compound; symmetry; system; method; remark; result
Ag₂CdSiS₄; Pmn2₁; biaxial ε∥ = +1.6%, (010) plane; DFT-PBEsol; without LO-TO splitting; maximum zone-center phonon frequency (no LO-TO splitting) 507 cm^-1
Ti₂WAl intermetallic; P4/mmm; -; WC; -; "mean density of states in a window of roughly ±0.2 eV centred on EF 0.606 states/eV per atom; mean Fermi speed 3.876 10⁵ m/s"
CoAl2; Fm-3m; on the lattice of PtAl2; OFR2; -; "mean density of states in a window of roughly ±0.2 eV centred on EF 0.727 states/eV per atom; mean Fermi speed 5.094 10⁵ m/s; largest atomic spin magnetic moment 0.009 Bohr magnetons"
CsCl-type CoFe; -; biaxial ε∥ = +1.2%, (110) plane; DFT-HSE06; without LO-TO splitting; maximum zone-center phonon frequency (no LO-TO splitting) 276 cm^-1
sodium strontium niobium oxide (NaSr₂Nb₃O₁₀); P4/mmm; -; DFT-r2SCAN; -; heat of formation -2.99 eV/atom
HfZrPdZn; P4mm; -; DFT (LDA); doubtful: it includes the strain energy of another functional's geometry; heat of formation -0.43 eV/atom
zirconium molybdenum sulfide (ZrMoS₄); Pm; -; HSE06+D3(BJ); -; volume 18.5 Å^3/atom
In3AlN3Sb; Cm; -; PET-OMat-S (machine-learned potential); -; lowest optical phonon frequency at Γ (imaginary shown as negative) 69.26 cm^-1